Q: What does DFT-r2SCAN give for Ge64Pd in #166?
A: The average volume per atom is 22.8 Å3/atom.